Calculated properties

DFT (r2SCAN) run on half-Heusler PtSbSc, neutral Pt vacancy, relative to the pure elements, supercell of 24 atoms finished: energy of formation = 2.4 eV
PET-OMat-S (machine-learned potential) run on ordered Sr0.5Ca0.5Br2 (R-3m), neutral Ca vacancy, relative to the pure elements, supercell of 24 atoms finished: energy of formation = 7.5 eV